Simulation summary

r²SCAN gives Ru substituting for Al at the Σ5 (310)[001] symmetric tilt grain boundary in RuAl with the CsCl structure (segregation site: Al, 2.5 Å from the GB plane, GB area per antisite atom 0.84 nm²) (remark: not checked against measurements) an energy of the segregated solute minus that of the solute on a substitutional site in bulk RuAl of 0.61 eV.